TASK gives a 2D sheet of Bi2S2Se (No. 166) (1 ML) an EA of 4.64 eV.